First-principles data

* intermediate of the gas-phase ligand exchange Sc(MeCp)3 + Al(CH3)3 → Sc(MeCp)2(CH3) + Al(MeCp)(CH3)2, singlet spin state, old bonds retained alongside the new: ωB97X-D3(BJ) r_Sc–C (bond cleaved in the reaction) 2.71 Å, Sc–C Mayer BO (bond cleaved in the reaction) 0.64, r_Al–C (bond cleaved in the reaction) 2.09 Å, Al–C Mayer BO (bond cleaved in the reaction) 0.66, Sc–C distance (bond formed in the reaction) 2.45 Å, Mayer bond order (MBO) of the Sc–C bond created during the reaction 0.54